Crystal & Space group & System & Functional & Remark & Result \\
\hline
RbLiSnF₆(112̄0) slab & P312, No. 149 & 10.8 Å film & HSE12 & - & ionization potential 8.59 eV \\
baddeleyite (zirconia) & - & W_Zr, 1 in 8 & DFT (r2SCAN) & doubtful: differences from other cells or methods may come from unequal k-meshes, smearings or other settings & largest spin moment on one atom 1.045 μB \\